First-principles data

Task: estimate the DFT-r2SCAN result for a randomly substituted solid solution of Co₂₁Ga₁.₅Hf₀.₅B₆ [Fm-3m, #225].
Answer: energy of mixing 0.2 meV/atom, alloy interaction parameter 0.015 eV per shared site, total spin moment per atom 0.91 Bohr magnetons per atom, crystal density 8.76 g/cm^3 and (V − V_Vegard)/V_Vegard 0.0 %

Q: What does DFT-r2SCAN give for a randomly substituted solid solution of Ti₃Al₀.₂₅Ga₀.₇₅ [P6₃/mmc, #194]?
A: The energy of mixing is 0.6 meV/atom, the alloy interaction parameter is 0.013 eV per shared site, the crystal density is 5.17 g/cm^3 and the (V − V_Vegard)/V_Vegard is 0.0 %.

Task: estimate the r²SCAN+rVV10 result for a random alloy of Pb0.636Zn0.364S [Fm-3m] (remark: The cell didn't keep the structure that is given, since its atoms moved up to 1.4 Å from their sites, so its values are those of a distorted form).
Answer: energy of mixing 25.6 meV/atom, alloy interaction parameter 0.221 eV per shared site, crystal density 6.49 g/cm^3 and (V − V_Vegard)/V_Vegard 8.7 %

Q: What does r²SCAN+rVV10 give for a randomly substituted solid solution of Mo(Se₀.₆₃₆₅Te₀.₃₆₃₅)₂ [R3m, #160]?
A: The energy of mixing is 14.0 meV/atom, the alloy interaction parameter is 0.091 eV per shared site, the crystal density is 7.03 g/cm^3 and the (V − V_Vegard)/V_Vegard is 1.5 %.

Task: estimate the DFT-r2SCAN result for a randomly substituted solid solution of WMoC (W content 23.3%) [P-6m2, #187].
Answer: energy of mixing 0.7 meV/atom, alloy interaction parameter 0.008 eV per shared site, crystal density 10.3 g/cm^3 and (V − V_Vegard)/V_Vegard 0.0 %

Q: What does DFT-r2SCAN give for a random alloy of HfMn1.5Al0.5 [P63/mmc]?
A: The energy of mixing is -14.8 meV/atom, the alloy interaction parameter is -0.118 eV per shared site, the crystal density is 9.30 g/cm^3 and the (V − V_Vegard)/V_Vegard is 1.1 %.

Task: estimate the DFT-r2SCAN result for a random alloy of ZrC0.233N0.767 [Fm-3m].
Answer: energy of mixing -32.8 meV/atom, alloy interaction parameter -0.366 eV per shared site, crystal density 7.07 g/cm^3 and (V − V_Vegard)/V_Vegard 0.1 %

Task: estimate the r²SCAN+U result for a randomly substituted solid solution of Ni₀.₈₇₅Cu₀.₁₂₅WO₄ [P2/c, #13].
Answer: energy of mixing 3.3 meV/atom, alloy interaction parameter 0.183 eV per shared site, total spin moment per atom 0.00 Bohr magnetons per atom, crystal density 7.92 g/cm^3 and (V − V_Vegard)/V_Vegard -0.5 %

Q: What does DFT-r2SCAN give for a random alloy of CuAl0.5Rh0.5O2 [R-3m]?
A: The energy of mixing is 3.1 meV/atom, the alloy interaction parameter is 0.050 eV per shared site, the crystal density is 6.18 g/cm^3 and the (V − V_Vegard)/V_Vegard is 0.0 %.

Task: estimate the DFT-r2SCAN result for a randomly substituted solid solution of (Ta₀.₂₅Nb₀.₇₅)₂O₅ [C2/c, #15].
Answer: energy of mixing 0.8 meV/atom, alloy interaction parameter 0.014 eV per shared site, crystal density 6.10 g/cm^3 and (V − V_Vegard)/V_Vegard 0.0 %

Task: estimate the r²SCAN+U result for a randomly substituted solid solution of GdTi₀.₂₅Mn₀.₇₅O₃ [Pnma, #62].
Answer: energy of mixing -40.6 meV/atom, alloy interaction parameter -1.083 eV per shared site, total spin moment per atom 0.75 Bohr magnetons per atom, crystal density 7.29 g/cm^3 and (V − V_Vegard)/V_Vegard 0.6 %

Q: What does DFT-r2SCAN give for a randomly substituted solid solution of TaNbON (Ta content 50%) [P2₁/c, #14]?
A: The energy of mixing is 0.1 meV/atom, the alloy interaction parameter is 0.001 eV per shared site, the crystal density is 8.64 g/cm^3 and the (V − V_Vegard)/V_Vegard is 0.0 %.

Task: estimate the DFT-r2SCAN result for a randomly substituted solid solution of Sr(Rh₀.₇₅Ir₀.₂₅)₂ [Fd-3m, #227].
Answer: energy of mixing -2.1 meV/atom, alloy interaction parameter -0.017 eV per shared site, total spin moment per atom 0.19 Bohr magnetons per atom, crystal density 9.85 g/cm^3 and (V − V_Vegard)/V_Vegard 0.0 %

Task: estimate the r²SCAN+U result for a randomly substituted solid solution of Gd₀.₃₇₅Y₀.₆₂₅VO₃ [Pnma, #62].
Answer: energy of mixing 0.7 meV/atom, alloy interaction parameter 0.015 eV per shared site, total spin moment per atom 0.12 Bohr magnetons per atom, crystal density 6.23 g/cm^3 and (V − V_Vegard)/V_Vegard 0.0 %

Q: What does r²SCAN+rVV10 give for a random alloy of In0.938Co0.062Sb [F-43m]?
A: The energy of mixing is 5.1 meV/atom, the alloy interaction parameter is 0.173 eV per shared site, the crystal density is 5.70 g/cm^3 and the (V − V_Vegard)/V_Vegard is 0.2 %.

Task: estimate the r²SCAN+rVV10 result for a randomly substituted solid solution of TiTeSe [P-3m1, #164].
Answer: energy of mixing 8.2 meV/atom, alloy interaction parameter 0.049 eV per shared site, crystal density 5.63 g/cm^3 and (V − V_Vegard)/V_Vegard 1.7 %

Task: estimate the DFT-r2SCAN result for a randomly substituted solid solution of Y₀.₅Sr₀.₅Ge [Cmcm, #63].
Answer: energy of mixing 77.7 meV/atom, alloy interaction parameter 0.622 eV per shared site, crystal density 5.24 g/cm^3 and (V − V_Vegard)/V_Vegard -0.6 %

Task: estimate the r²SCAN+rVV10 result for a randomly substituted solid solution of Cd₀.₆₅Zn₀.₃₅SnAs₂ [I-42d, #122].
Answer: energy of mixing 5.6 meV/atom, alloy interaction parameter 0.098 eV per shared site, crystal density 5.63 g/cm^3 and (V − V_Vegard)/V_Vegard 0.0 %

Q: What does r²SCAN+rVV10 give for a randomly substituted solid solution of Cd₀.₇₅Cr₀.₂₅Se [P6₃mc, #186]?
A: The energy of mixing is 32.8 meV/atom, the alloy interaction parameter is 0.350 eV per shared site, the total spin moment per atom is 0.50 Bohr magnetons per atom, the crystal density is 5.40 g/cm^3 and the (V − V_Vegard)/V_Vegard is -0.4 %.

Task: estimate the DFT-r2SCAN result for a randomly substituted solid solution of Cr₀.₇₅Ta₂.₂₅B₄ [Immm, #71].
Answer: energy of mixing 36.0 meV/atom, alloy interaction parameter 0.448 eV per shared site, crystal density 11.72 g/cm^3 and (V − V_Vegard)/V_Vegard 1.7 %

Q: What does DFT-r2SCAN give for a randomly substituted solid solution of Ti₂AlC₀.₅N₀.₅ [P6₃/mmc, #194]?
A: The energy of mixing is -11.4 meV/atom, the alloy interaction parameter is -0.182 eV per shared site, the crystal density is 4.19 g/cm^3 and the (V − V_Vegard)/V_Vegard is -0.1 %.

Task: estimate the r²SCAN+U result for a randomly substituted solid solution of Sr₂Cr₀.₂₅Al₀.₇₅TaO₆ [Fm-3m, #225].
Answer: energy of mixing 0.9 meV/atom, alloy interaction parameter 0.046 eV per shared site, crystal density 6.76 g/cm^3 and (V − V_Vegard)/V_Vegard 0.0 %

Task: estimate the DFT-r2SCAN result for a randomly substituted solid solution of Al₀.₂₅Sc₀.₇₅B₂ [P6/mmm, #191].
Answer: energy of mixing -2.6 meV/atom, alloy interaction parameter -0.041 eV per shared site, crystal density 3.56 g/cm^3 and (V − V_Vegard)/V_Vegard 0.1 %

Task: estimate the DFT-r2SCAN result for a random alloy of Hf0.75Zr0.25O2 [Pbca].
Answer: energy of mixing 0.3 meV/atom, alloy interaction parameter 0.005 eV per shared site, crystal density 9.40 g/cm^3 and (V − V_Vegard)/V_Vegard 0.0 %